First-principles data

crystal & symmetry & system & functional & theoretical band gap [eV] \\
\hline
NaLi2F3 & I4/mmm & under uniaxial strain of +2% in the [001] direction & HSE06@PBE & 9.4 \\